Simulation summary

| formula | space group | case | theory | remark | result | measured |
|---|---|---|---|---|---|---|
| tetragonal YScS2 | P4/mmm | - | mBEEF | - | volume 19.7 Å^3/atom | - |
| Mo4AsP7 | P3m1 | - | PET-OMAD-S (machine-learned potential) | - | GH 64.61 GPa; modulus of elasticity (Hill average) 167.9 GPa; highest Γ-point phonon frequency of the simulation cell 518.9 cm^-1; excess enthalpy over a mechanical mixture of P-6m2 MoAs2 and P-6m2 MoP2 2.729 meV/atom; ν_VRH 0.299; polycrystalline longitudinal sound velocity 6.252 km/s | - |
| SiC | P-6m2 | - | HSE | - | theoretical minimum direct band gap 2.805 eV | SiC (3C, F-43m): smallest direct gap 5.8 eV (X5v-X1c critical point transition, assigned with band calculation, reflectivity) |
| trigonal GaGeP | P3m1 | strained +1.5% in shear between [0001] and [11-20] | r²SCAN | without LO-TO splitting | ω_max(Γ) 378 cm^-1 | - |
| BaMgS2O8 | R-3 | +1.2% biaxial strain in the (10-10) plane | r²SCAN | - | c-axis lattice parameter 22.23 Å; ρ 3.790 g/cm3; ⟨dNN⟩ 1.645 Å; shortest Ba nearest-neighbour distance 2.864 Å; longest Ba bond length in the first coordination shell 3.098 Å; perpendicular strain ε⊥ along the (10-10) normal -0.710 % | - |
| Be2AsP7 | P1 | - | TM | - | ΔEf -0.09 eV per atom | - |
| rhombohedral SnGe2Sb2Te6 | R3m | under 4 GPa | r2SCAN+rVV10 | - | volume 27.9 Å^3/atom | - |
| tetragonal Li2InBS4 | I-4 | - | rMGGAC | - | CBM effective mass 0.56 mₑ | - |
| orthorhombic NbTi3Si2Ge2 | Pmmm | - | HSE | - | theoretical band gap 0.00 eV | - |
| tetragonal Sc2BiO2 | I4/mmm | - | OFR2 | - | average DOS within approximately ±0.4 eV of the Fermi level 0.123 states/eV per atom | - |
| cubic HfNiCuIn | F-43m | - | GGA-PBEsol | - | average DOS within approximately ±0.2 eV of the Fermi level 0.421 states/eV per atom; average band velocity magnitude at EF 4.391 10⁵ m/s | - |
| rhombohedral Cu2ZrCl6 | R3 | - | rVV10 | - | lowest optical phonon frequency at Γ (imaginary shown as negative) 54.09 cm^-1 | - |
| K3InBr4 | I4/mmm | - | GGA-PBEsol | - | directionally averaged hole effective mass (harmonic mean) 0.378 mₑ; GH 7.64 GPa; modulus of elasticity (Hill average) 19.92 GPa; single-crystal elastic constant C11 39.61 GPa; single-crystal elastic constant C12 5.58 GPa | - |
| cubic Sc2RuPd | Fm-3m | - | r²SCAN | - | ΔEf -0.82 eV per atom | - |
| Y2Mn2FeCoGe4 | C222 | - | PET-OMat-S (machine-learned potential) | - | ΔEf -0.52 eV per atom | - |
| orthorhombic Li3Zr3PdPt2Ga3 | Imm2 | - | PET-OMat-S+D3(BJ) (machine-learned potential) | - | GH 66.87 GPa; modulus of elasticity (Hill average) 172.2 GPa; highest Γ-point phonon frequency of the simulation cell 415.9 cm^-1; excess enthalpy over a mechanical mixture of F-43m LiZrPtGa and F-43m LiZrPdGa -0.213 meV/atom; ν_VRH 0.288; polycrystalline longitudinal sound velocity 4.986 km/s | - |